surface reaction MoO2Br2(ads) → MoO2Br(ads) + Br(ads) on the Mo/N-terminated (001) plane of β-Mo2N by r2SCAN+rVV10//rev-vdW-DF2 (remark: this method puts whole depositions too far uphill) => reaction energy (each species adsorbed separately) 0.17 eV
elementary step MoO2Br2* + H* → MoO2Br* + HBr* on Mo(110) by r2SCAN+rVV10//rev-vdW-DF2 (remark: this method puts whole depositions too far uphill) => reaction energy (each species adsorbed separately) 2.54 eV
a-SiO2 slab with 4.1 surface OH per nm², reaction O-H* + Mo(NtBu)2(NMe2)2 → O-Mo(NtBu)2(NMe2)* + HNMe2 (Mo(NtBu)2(NMe2)2 = bis(tert-butylimido)bis(dimethylamido)molybdenum), in-plane cell area 1.45 nm² by r2SCAN+rVV10 (remark: not checked against measurements; one patch of a glass that a learned potential made; the slab has a lower form) => reaction energy (from the separated reactants to the adsorbed products) -2.24 eV, reaction energy (from the separated reactants to the separated products) -1.48 eV, desorption energy of the gaseous product 0.76 eV
surface reaction CH3CHCHCH* → CH3CCHCH* + H* on the Si-terminated PtSi(011) surface (axes b < a < c) by r2SCAN+rVV10//rev-vdW-DF2 (remark: not checked against measurements) => reaction energy (each species adsorbed separately) 0.04 eV
reaction Ru(tmm)* + O* → Ru(CH2C(CH)CH2)* + OH* on Ru(0001), tmm: trimethylenemethane by r2SCAN+rVV10//rev-vdW-DF2 (remark: this method puts whole depositions too far uphill) => reaction energy (each species adsorbed separately) 0.41 eV
otherwise H-terminated Si(001)-(2×1) with a top layer of Ge, reaction Cl* + H* → HCl(g) (recombinative desorption; both atoms leave one Ge atom) with both atoms from the first of two neighbouring top atoms that aren't dimerised (GeH-Cl and GeH-H), in-plane supercell area 2.36 nm² by RPBE//r2SCAN+rVV10 (remark: not checked against measurements) => reaction energy (to the separated products) 0.81 eV, reaction energy (to the adsorbed products, before desorption) 0.75 eV, desorption energy of the gaseous product 0.07 eV
reaction MoBr4* + Si* → MoBr3* + SiBr* on Mo/Si-terminated tetragonal MoSi2(110) by RPBE//rev-vdW-DF2 (remark: this method puts whole depositions too far uphill) => reaction energy (each species adsorbed separately) 0.62 eV
a-TiO2 slab with 4.1 surface OH per nm², reaction [C4H10O3P]H* + HfCl4 → [C4H10O3P]HfCl3* + HCl at a full inhibitor layer of butylphosphonic acid (bound by BuPO3H2 + OH* → PC4H10O3* + H2O; 3.4 per nm²), in-plane cell area 1.46 nm² by r2SCAN+rVV10 (remark: not checked against measurements; one patch of a glass that a learned potential made) => reaction energy (from the separated reactants to the separated products) -0.71 eV
reaction TiCpCl3* + H* → TiCl3* + CpH* on Si-terminated TiSi(210) (axes b < c < a) by RPBE//rev-vdW-DF2 (remark: this method puts whole depositions too far uphill) => reaction energy (each species adsorbed separately) 0.43 eV
a-Al2O3 slab with 7.2 surface OH per nm², reaction O-H* + MoO2Cl2 → O-MoO2Cl* + HCl at a full inhibitor layer of CF3COOH (bound by CF3COOH + OH* → C2O2F3* + H2O; 3.6 per nm²), in-plane cell area 1.11 nm² by rev-vdW-DF2//r2SCAN+rVV10 (remark: not checked against measurements; one patch of a glass that a learned potential made; other bonds change too; the slab has a lower form) => reaction energy (from the separated reactants to the adsorbed products) 0.14 eV, reaction energy (from the separated reactants to the separated products) 0.39 eV
the reaction AlH(CH3)Cl* → Al(CH3)Cl* + H* on Al-terminated Al3Ti(110) by RPBE//rev-vdW-DF2 (remark: this method puts whole depositions too far uphill) => reaction energy (each species adsorbed separately) 0.06 eV
surface reaction CNH_ads → NH_ads + C_ads at the Al/Rh-terminated (110) surface of RhAl by optB88-vdW//rev-vdW-DF2 (remark: not checked against measurements) => reaction energy (each species adsorbed separately) 0.65 eV
the reaction W(CH3)2* → W(CH2)(CH3)* + H* on W(110) by optB88-vdW//rev-vdW-DF2 (remark: this method puts whole depositions too far uphill) => reaction energy (each species adsorbed separately) -0.07 eV
amorphous Si2N2O, reaction Si-O + HF → Si-F + H-O of one molecule with one Si-O bond, at one 1.64 Å bond picked as typical, with the attacked Si bonded to 1 O and 3 N, and the leaving O to 2 Si at an angle of 114° to the bond by PBE0-D3(BJ) on r2SCAN+rVV10 geometries (remark: the same calculation in r2SCAN+rVV10 missed its lab check on reaction energies; a learned potential made the glass; the attacked bond doesn't fully break) => reaction energy (from the free gas and the empty glass, negative if favourable) 1.33 eV
reaction Ta((CH3)3CN)(N(CH3)2)(NH3)* → Ta((CH3)3CN)(NH3)* + N(CH3)2* on N-terminated ε-TaN(10-11) by r2SCAN+rVV10//rev-vdW-DF2 (remark: this method puts whole depositions too far uphill) => reaction energy (each species adsorbed separately) 0.26 eV
bare WC(0001), ending in W, etch step ClF3(g) → Cl (on 3 W) + 3 F (each on 3 W) (ClF3 breaking its Cl-F bond), 0.88 nm² slab cell by rev-vdW-DF2//r2SCAN+rVV10 (remark: not checked against measurements) => reaction energy (from the separated reactants to the product) -12.46 eV